DFT results

- monoclinic CoSi₃Zr₃ (C2/m, No. 12): DFT (r2SCAN) maximum local magnetic moment 0.93 μB, μ_0M 0.00 T, modulus of the electron spin polarization P(E_F) 0.00 %, min(E_non-FM) − E_FM -13 meV per magnetic atom
- monoclinic BWO (Bi₂WO₆) (C2/m, No. 12): G0W0@r²SCAN computed E_g (G0W0) 3.27 eV
- orthorhombic Co₄Ga₄Ho₃ (Immm, No. 71): revTPSS E_f -0.42 eV atom⁻¹
- orthorhombic AlS₆Y₃ (Cmc2₁, No. 36): r²SCAN+rVV10 theoretical density 3.57 g/cm^3, energy above the convex hull of competing phases -2 meV atom⁻¹, cohesive energy of the solid 5.67 eV atom⁻¹
- orthorhombic Au₂O₁₀Se₃ (Cmc2₁, No. 36), P-on-Se substitution (PSe): the study of a defect in DD-RSH-CAM (in r²SCAN+rVV10's lattice) DD-RSH-CAM donor ionization energy 2.71 eV, acceptor charge transition level (CTL) of the defect above E_V in DD-RSH-CAM 3.05 eV, DD-RSH-CAM depth of the defect's deepest level from the nearer band edge 1.27 eV
- hexagonal BaOSeZn (P6₃mc, No. 186), (213̄0) surface: DFT (r2SCAN) surface energy per unit area 0.47 J/m^2
- Y2Ni2Ga (Immm), (001) surface: RPBE DFT (RPBE) adsorption energy for N* -1.13 eV
- Sr2La2O5 (Cmce), (201) surface: r²SCAN+rVV10 surface energy per unit area 1.21 J/m^2
- tetragonal Si₂Y₃ (P4/mbm, No. 127): DFT (r2SCAN) degree of elongation of the equilibrium particle shape 1.02, Wulff shape flatness 1, percentage of total facet area from the dominant form in the equilibrium morphology 39 %, average surface energy γ_avg of the Wulff particle 1.26 J/m^2, E_form (5 nm NP) -0.545 eV atom⁻¹, Wadell sphericity of the Wulff polyhedron 0.97
- monoclinic O₅SSn (C2/c, No. 15): an optimally tuned hybrid (PBE-based, with a spin-orbit correction) offset of the lowest direct gap above the band gap, calculated with the optimally tuned hybrid 0.04 eV
- trigonal Cu₁₈LiP₁₈Sr₁₇ (P3m1, No. 156): hybrid DFT (HSE06) E_f -0.90 eV atom⁻¹
- triclinic Al₇IrO₃₂Ru₈ (P1̄, No. 2): DFT (r2SCAN) (remark: the magnetic order is undecided) net magnetic moment μ 0.00 μB/atom
- monoclinic CA2 (CaAl₄O₇) (C2/c, No. 15): DFT (r2SCAN) r2SCAN-calculated ε_inf 2.68
- tetragonal CuTiZr (I4mm, No. 107): DFT (r2SCAN) E_f -0.11 eV atom⁻¹
- Cu2CdSiS4 (Pmn21), interstitial P: the study of a defect (r²SCAN, against HSE06's band edges) defect formation energy at mid-gap under the most favorable growth conditions 2.55 eV, interstitial formation energy at mid-gap (elemental reference) 2.45 eV
- TaRuPd2 (I4/mmm): DFT (r2SCAN) atomic volume 15.0 A^3/atom
- monoclinic Ag₂GeHgS₃Te (Cm, No. 8), O interstitial (Oᵢ): the study of a defect (r²SCAN+rVV10, against HSE06's band edges) defect formation energy at mid-gap under the most favorable growth conditions 1.36 eV, interstitial formation energy at mid-gap (elemental reference) -1.06 eV
- rhombohedral As₂CdSn₂ (R3̄m, No. 166), (011̄8) surface: RPBE surface energy per unit area 0.24 J/m^2
- rhombohedral B₂CaO₆Sn (R3̄, No. 148): DFT (r2SCAN) self-trapped electron level depth 2.44 eV, E_ST (electron) 0.70 eV, depth of the self-trapped electron level on Sn 2.44 eV
- rhombohedral Co₃Fe₃Si₂ (R3m, No. 160), neutral Co monovacancy (VCo): DFT (r2SCAN) change in total supercell magnetisation on introducing a vacancy -2.97 μB
- BaCuZn2 (Cmcm), (041) surface: DFT (r2SCAN) surface energy per unit area 0.74 J/m^2
- monoclinic GaLuO₄Zn (C2/m, No. 12): hybrid DFT (HSE06) computed VBM–CBM gap 4.03 eV
- orthorhombic AgRbSe₄ (P2₁2₁2₁, No. 19), (001) surface: r²SCAN+rVV10 surface energy per unit area 0.24 J/m^2
- Mg2Sn3O8 (P63mc): r²SCAN+rVV10 theoretical density 5.68 g/cm^3, energy above the convex hull of competing phases 70 meV atom⁻¹, cohesive energy of the solid 5.05 eV atom⁻¹
- antiperovskite GeOSr₃ (Pnma, No. 62): hybrid DFT (HSE06) computed lowest direct bandgap 0.76 eV, computed band gap including spin-orbit coupling 0.71 eV, theoretical density 4.52 g/cm^3, energy above the convex hull of competing phases -12 meV atom⁻¹
- cubic CCo₃Sc (Pm3̄m, No. 221), (211) surface: r²SCAN+rVV10 surface energy per unit area 2.79 J/m^2
- zinc-blende indium(III) phosphide: r²SCAN+rVV10 degree of elongation of the equilibrium particle shape 1, Wulff shape flatness 1, percentage of total facet area from the dominant form in the equilibrium morphology 93 %, average surface energy γ_avg of the Wulff particle 0.86 J/m^2, E_form (5 nm NP) -0.174 eV atom⁻¹, Wadell sphericity of the Wulff polyhedron 0.92; vs measured: surface energy 0.86 J/m² (single crystal, (110) face, indentation bend fracture)
- GdGaO3 (Pnma): DFT (r2SCAN) net magnetic moment μ 0.00 μB/atom
- monoclinic C₅Nb₅Zr (Cm, No. 8), (131) surface: RPBE DFT (RPBE) adsorption energy for N* -1.50 eV
- orthorhombic BeP₂Zr₃ (Pnma, No. 62): r²SCAN+rVV10 E_f -1.21 eV atom⁻¹
- tetragonal Cd₈P₃₂PtSi₁₆Zn₇ (I4̄, No. 82): DFT (r2SCAN) atomic volume 20.0 A^3/atom
- paralstonite barium calcium carbonate: r²SCAN+rVV10 E_f -2.49 eV atom⁻¹